First-principles data

YMgFe2Co2 (Imm2) was studied in r2SCAN meta-GGA, where its net magnetization equals 1.2 μB per atom.